First-principles data

compound	space group	case	theory	density of electronic states g(E) within roughly 0.4 eV on either side of the Fermi level [states/eV per atom]
W3Nb3Co7	R3m	on the lattice of W3Mo3Co7	DFT (PBEsol)	1.138
Pb2SnNb3O9	P-3m1	-	DFT (PBE)	0.359